Task: estimate the transition-state theory on rev-vdW-DF2//r²SCAN+rVV10 (no better than guessing on published processes) result for the initial uptake of MoCl5 after the inhibitor (dimethylamino)trimethylsilane (100 Pa; a layer with a one-molecule gap in each cell wherever it stays, which leaves dried SiO2 with none) on bare Mo(110) versus dried amorphous SiO2, with strained, exposed Si and 1.4 free OH per nm² (precursor pressure of 10 Pa) (remark: this method missed its lab check on sticking probabilities; first steps on ideal surfaces, not a film's selectivity; one patch of a glass that a learned potential made; the limits are for a further step that takes 1 s or no time; the slab has a lower form; this approach missed its lab check on selectivity; uptake on Mo(110) may be too high; uptake on dried SiO2 may be too high).
Answer: lower limit of log10 of the uptake rate on Mo(110) over that on dried SiO2 (550 °C) 0.0 and upper limit of log10 of the uptake rate on Mo(110) over that on dried SiO2 (550 °C) 1.6